PBE+D3(BJ) gives Al2O3 (alumina) in Pnnm a calculated band gap of 3.35 eV. In the lab, Al2O3 (sapphire, R-3c) shows a band gap of 9.0 eV.
DFT (PBEsol) predicts that B(i)^{0} in YAl2 (yttrium dialuminide) in Fd-3m (24 atoms per supercell) has a largest shift of a host atom of 0.533 Å.